DFT results

clean monoclinic HfO₂(1̄11) surface, surface Hf atom (bonded to 6 O, and to O of the adsorbate; 1.1 Å below the adsorbate-free surface's top heavy atom) beside intact adsorbed SiMe3(OMe), adsorbed at an areal density of 0.76/nm² / PBEsol ΔSCF on r2SCAN+rVV10 geometries (remark: its lab check passed, but had no case like this; its calibration, in a metal, may not carry over; less sure for a transition metal in a compound) / Hf 4f7/2 binding energy (referenced to the vacuum level of the adsorbate-free surface, calibrated to one measured line): 21.55 eV